With r2SCAN+rVV10, we obtain for the NiAl (110)/Ti-ended 312 MAX-structured Ti3SiC2 (0001) interface an ideal work of separation of 4.10 J m⁻², a work of adhesion (capped at twice the metal surface energy) of 4.00 J m⁻², an equilibrium wetting angle θ_eq of 0 deg and an equilibrium interfacial distance d_0 of 2.30 Å.

Calculations on FeCl2 (2L) with r2SCAN+rVV10 yield a W_sep of 0.206 J m⁻², an interlayer shear stiffness of 11.0 GPa/nm and a vdW gap between facing atomic planes of 3.08 Å.

With r2SCAN+rVV10, we obtain for P-3m1 MgBr2(0001) on P63/mmc ScAl3C3(0001) an ideal work of separation of 0.357 J m⁻², a minimum interfacial distance of 3.12 Å and an interfacial dipole of 0.122 eV.

With r2SCAN+rVV10, we obtain for an Al (100)/Cu (100) stack an ideal work of separation of 3.21 J m⁻², a minimum interfacial distance of 2.41 Å and a Φ(Al) − Φ(Cu) of -0.285 eV.

With r2SCAN+rVV10, we obtain for a MgO (100)/CsBr (100) stack an ideal work of separation of 0.207 J m⁻², a minimum interfacial distance of 2.89 Å and an interfacial dipole of 0.285 eV.

With r2SCAN+rVV10, we obtain for a NdGaO3 (110)/ZnO (10-10) stack an ideal work of separation of 1.65 J m⁻², a minimum interfacial distance of 1.96 Å and an interfacial dipole of -0.663 eV.

With r2SCAN+rVV10, we obtain for R-3m Ti5Al2C3(0001) on P63/mmc Ta2GaC(0001) an ideal work of separation of 5.28 J m⁻², a minimum interfacial distance of 3.00 Å and a Φ(Ti5Al2C3) − Φ(Ta2GaC) of -0.301 eV.

With r2SCAN+rVV10, we obtain for a cubic ZrO2 (110)/AlF3 (01-12) stack an ideal work of separation of 0.548 J m⁻², a minimum interfacial distance of 2.23 Å and an interfacial dipole of 0.542 eV.

With r2SCAN+rVV10, we obtain for a TaB2 (0001)/LaGaO3 (110) stack (remark: this method failed a lab check: work of separation) an ideal work of separation of 2.51 J m⁻².

Calculations on a LuRh2 (100)/Ca3Ti2O7 (100) stack with r2SCAN+rVV10 (remark: this method failed a lab check: work of separation) yield an ideal work of separation of 1.70 J m⁻².

Calculations on Cmcm YGe(001) on Fm-3m TiC(100) with r2SCAN+rVV10 yield an ideal work of separation of 1.90 J m⁻², a minimum interfacial distance of 1.94 Å and a Φ(YGe) − Φ(TiC) of -1.35 eV.

With r2SCAN+rVV10, we obtain for a MgS (100)/TlBiS2 (0001) stack an ideal work of separation of 0.226 J m⁻², a minimum interfacial distance of 3.11 Å and an interfacial dipole of -0.127 eV.

With r2SCAN+rVV10, we obtain for a Hf5Al3N (10-11)/Al (100) stack, coincidence cell 4 an ideal work of separation of 2.93 J m⁻², a minimum interfacial distance of 1.92 Å and a Φ(Hf5Al3N) − Φ(Al) of -0.418 eV.

With r2SCAN+rVV10, we obtain for a cubic TaN (100)/ScVO4 (110) stack (remark: this method failed a lab check: work of separation) an ideal work of separation of 1.71 J m⁻².

Calculations on a SrMg (110)/Hf (0001) stack with r2SCAN+rVV10 yield an ideal work of separation of 2.00 J m⁻², a minimum interfacial distance of 3.02 Å and a Φ(SrMg) − Φ(Hf) of -1.70 eV.

With r2SCAN+rVV10, we obtain for a hexagonal La (0001)/CaMg2Bi2 (0001) stack, coincidence cell 2 (remark: this method failed a lab check: work of separation) an ideal work of separation of 1.40 J m⁻².